DFT results

r²SCAN predicts that W on the Si site in zinc-blende Ge₀.₅Si₀.₅ (F4̄3m) (ordered cell, defect charge -1, 1 unpaired spin) (remark: the force constants are rough; sensitive to a small gap between the defect's levels) has a k_stretch(W–Ge) for the 4 nearest Ge atoms of 11.0 eV/Å².